Computed values

## InGaZnO4 (amorphous), O atom (bonded to 2 In and 1 Ga; 3.96 Å from the defect) at interstitial H (charge +1; as a hydroxyl; nearest metals Ga at 2.4 Å, Ga at 2.6 Å, In at 2.7 Å, In at 2.8 Å and In at 2.8 Å)
r²SCAN results
remark: such values missed their lab check; a learned potential made the glass
¹⁷O quadrupolar coupling constant C_Q: 5.77 MHz
η (EFG): 0.56